DFT results

| Compound | Space group | System | Method | e²Qq/h (¹⁴N) [MHz] | Spin density integrated over the atom's Voronoi cell [electrons] |
|---|---|---|---|---|---|
| wurtzite AlN | P63mc | defect pair of the N self-interstitial and the N self-interstitial, charge +1, spin 1/2, about C1 symmetry, nucleus: N with 1 N at 1.40 Å and 3 Al at 1.88 to 1.93 Å, 1.4 Å from the atom with the most spin | r2SCAN on HSE06 geometries | 5.15 | 0.058 |
| h-BN | P63/mmc | defect pair of a vacant N site and Mg substituting for B, at the measured lattice, charge -1, spin 1/2, about Cs symmetry, nucleus: N with 3 B at 1.44 to 1.45 Å, 3.48 Å from the atom with the most spin, mean of 2 alike | r2SCAN on HSE06 geometries | -0.08 | 0.015 |
| wurtzite GaN | P63mc | Mn on Ga's site next to Sn on Ga's site, charge 0, spin 5/2, about C1 symmetry, nucleus: N with 2 Ga at 1.92 to 1.93 Å, 1 Sn at 2.00 Å and 1 Mn at 2.09 Å, 2.09 Å from the atom with the most spin | r2SCAN on HSE06 geometries | -1.74 | 0.076 |